Calculated properties

Task: estimate the r²SCAN result for Ag6SiO4(SO4) in I41/amd.
Answer: O 2p orbital occupancy per atom 5.0 and mean energy of the filled oxygen 2p states measured from the valence band edge -4.55 eV

Task: estimate the r²SCAN result for MgAu12Zn6 intermetallic in R-3.
Answer: Au 5d orbital occupancy per atom 9.8, centroid of the occupied Au 5d PDOS (E_F = 0) -4.87 eV, Zn 3d orbital occupancy per atom 10 and centroid of the occupied Zn 3d PDOS (E_F = 0) -7.81 eV